DFT results

When the etch step (*O)3Si(CH3) + HF(g) + H2O(g) → (*O)3SiF + CH4(g) + H2O(g) (HF replacing CH3, with H2O as the proton's relay) on α-cristobalite SiO2(101) surface with 4.9 single silanols/nm² (supercell cross-section 1.63 nm²) is calculated with HSE06-D3(BJ)//r2SCAN+rVV10 (remark: not checked against measurements), the co-adsorption energy of both molecules before reaction (negative if bound) is -1.33 eV and the reaction energy (from the separated reactants to the separated products, at the best site found) is -1.36 eV.